| compound | space group | case | theory | remark | result |
|---|---|---|---|---|---|
| TeOS | P21/m | - | HSE06+D3 | - | computed band gap 2.5 eV |
| cobalt chromium arsenide CoCrAs2 | No. 31 | (100) surface, 5.2 Å thick film | HSEsol | - | magnetic moment 1.1 Bohr magnetons per atom |
| Nb5WC2N4 | No. 156 | B incorporated on the N sublattice (B_N) (site 4 of 4), 1-in-16 replacement | DFT-PBEsol | - | density of states within about 0.4 eV of the Fermi energy 0.349 states/eV per atom |
| intermetallic ScNi | - | thin (110)-oriented layer, ~9 Å thick, outermost Ni replaced by Pt | hybrid DFT (HSE06) | - | density of states within about 0.2 eV of the Fermi energy 0.435 states/eV per atom |
| RaSrBr4 | R-3m | neutral Sr vacancy, 24-atom cell | DFT (r2SCAN) | - | total spin moment ms of the cell 2 Bohr magnetons; largest local spin magnetic moment μ_spin 0.160 Bohr magnetons |
| strontium titanium tantalum oxide Sr2TiTaO6 | No. 225 | neutral Sr monovacancy (V_Sr), 30-atom supercell, elemental reference states | DFT (r2SCAN) | - | defect formation enthalpy ΔHf 3.0 eV |
| IrNi2RuCu2 | C2/m | - | MACE-MPA-0 (machine-learned potential) | - | K0 210 GPa |
| intermetallic CaZn2Al2 | No. 129 | Sn incorporated on the Zn sublattice (Sn_Zn) (5-fold site), 5% Sn doping | optB88-vdW | - | density of states within about 0.4 eV of the Fermi energy 0.335 states/eV per atom |
| intermetallic Mg4NiCu | No. 124 | (101) surface, 8.0 Å thick film | DFT (r2SCAN) | - | surface energy γ 1.1 J m-2 |
| Ga3PAsSb | No. 36 | - | SevenNet-0 (machine-learned potential) | - | θD^el 243.7 K |
| Sn2Se3Te | No. 9 | - | HSE06+D3(BJ) | - | computed band gap 0.0 eV |
| RbTl2F7 | Cmmm | (100) surface, 13.8 Å film | N12 | doubtful: it includes the strain energy of another functional's geometry | surface energy γ 0.2 J m-2 |